rhombohedral In3Se2 (R-3m) was studied in phonons alone in r2SCAN, at 300 K, where its mean free path of electrons at 300 K in r2SCAN, with any correction for spin-orbit coupling equals 7.3 nm and its phonon-limited resistivity at 300 K in r2SCAN, with any correction for spin-orbit coupling equals 42.52 μΩ cm.
rhombohedral Ti3Sc5N8 (R-3m) was studied in phonons alone in r2SCAN, at 300 K, where its mean free path of electrons at 300 K in r2SCAN, with any correction for spin-orbit coupling equals 8.3 nm and its phonon-limited resistivity at 300 K equals 15.37 μΩ cm.
rhombohedral ZrHf2C2 (R-3m) was studied in the Boltzmann equation for a metal (on r2SCAN's electron-phonon coupling, with PBEsol's spin-orbit correction), where its mean free path of electrons at 300 K in r2SCAN, with any correction for spin-orbit coupling equals 7.2 nm, its phonon-limited resistivity at 300 K equals 28.10 μΩ cm, its resistivity at 300 K of a square wire 8 nm wide in r2SCAN, with any correction for spin-orbit coupling equals 42.0 μΩ cm, its Drude lifetime of the electrons at 300 K in r2SCAN, with any correction for spin-orbit coupling equals 13.9 fs, its ratio of the highest to the lowest resistivity by direction in r2SCAN, with any correction for spin-orbit coupling equals 1.49 and its phonon-limited resistivity at 300 K along the best direction in r2SCAN, with any correction for spin-orbit coupling equals 25.03 μΩ cm.
rhombohedral GaRu3Sc4 (R-3m) was studied in phonons alone in r2SCAN, at 300 K, where its mean free path of electrons at 300 K in r2SCAN, with any correction for spin-orbit coupling equals 8.6 nm and its phonon-limited resistivity at 300 K equals 19.44 μΩ cm.
Ta4Nb4Re (I4/mmm) was studied in the Boltzmann equation for a metal (on r2SCAN's electron-phonon coupling, with PBEsol's spin-orbit correction), where its mean free path of electrons at 300 K in r2SCAN, with any correction for spin-orbit coupling equals 3.2 nm, its phonon-limited resistivity at 300 K in r2SCAN, with any correction for spin-orbit coupling equals 28.09 μΩ cm, its resistivity at 300 K of a square wire 8 nm wide in r2SCAN, with any correction for spin-orbit coupling equals 20.5 μΩ cm, its Drude lifetime of the electrons at 300 K in r2SCAN, with any correction for spin-orbit coupling equals 5.7 fs, its ratio of the highest to the lowest resistivity by direction equals 2.77 and its phonon-limited resistivity at 300 K along the best direction equals 16.13 μΩ cm.
Within phonons alone in r2SCAN, at 300 K, LaZnC (C2/m) is found to have a mean free path of electrons at 300 K in r2SCAN, with any correction for spin-orbit coupling of 2.3 nm and a phonon-limited resistivity at 300 K in r2SCAN, with any correction for spin-orbit coupling of 75.68 μΩ cm.
Within phonons alone in r2SCAN, at 300 K, Zr2RuSi2 (C2/m) is found to have a mean free path of electrons at 300 K in r2SCAN, with any correction for spin-orbit coupling of 4.9 nm and a phonon-limited resistivity at 300 K in r2SCAN, with any correction for spin-orbit coupling of 58.30 μΩ cm.
hexagonal AlSc4N3 (P63/mmc) was studied in phonons alone in r2SCAN, at 300 K, where its mean free path of electrons at 300 K in r2SCAN, with any correction for spin-orbit coupling equals 9.2 nm and its phonon-limited resistivity at 300 K equals 26.96 μΩ cm.